Within DFT (PBEsol), strontium palladium zinc germanide (Sr2Pd4ZnGe3) (No. 115) is found to have a volume of 19.2 Å³ per atom.
Ge3In2Te6 (No. 166) was studied in r²SCAN+rVV10, where its formation energy equals -0.18 eV per atom.